With r2SCAN+rVV10, we obtain for Sc2In2C (P-3m1) a net spin moment of 0.0 μB per atom.